crystal	space group	case	method	remark	result
SiSSe	P3m1	-	rev-vdW-DF2	-	G_Hill 29.18 GPa; Young's modulus (Voigt–Reuss–Hill average) 71.51 GPa; second-order elastic constant C11 175.0 GPa; second-order elastic constant C12 41.69 GPa; second-order elastic constant C13 10.27 GPa
ZrSnS2Se2	#10	biaxial ε_∥ = -1.5%, (100) plane	PBE+D3(BJ)	-	a-axis lattice constant 5.985 Å; b-axis length 3.641 Å; c-axis lattice parameter 6.385 Å; theoretical density 5.157 g/cm^3; avg. NN distance r_NN 2.607 Å; minimum distance from Se to its nearest neighbors 2.677 Å
W3S4Se2	-	ultrathin sheet, +3% in-plane biaxial strain	PW91	doubtful	E_vac − E_CBM 3.9 eV
Co2AgCu2	#12	under uniaxial strain of +1% in the [001] direction	PBEsol	-	magnetization M 0.7 Bohr magnetons per atom